Simulation summary

rhombohedral Ti2S3 (space group R-3), Sn_Ti (site 2 of 3), 1-in-12 replacement / r²SCAN / electronic DOS in a window of about ±0.4 eV centered on the Fermi energy: 0.580 states/eV per atom